Calculated properties

amorphous InGaZnO4 with a low mass density of 5.24 g cm⁻³, Ga atom (bonded to 4 O; 3.33 Å from the defect) at an O vacancy (charge +2; the missing O was bonded to 2 In and 2 Zn; nearest metals Zn at 2.3 Å, In at 2.5 Å, Zn at 3.1 Å, Ga at 3.3 Å and In at 3.3 Å) | HSE06 on r2SCAN geometries (remark: such values missed their lab check; a learned potential made the glass) | ⁷¹Ga quadrupolar coupling constant C_Q: 14.2 MHz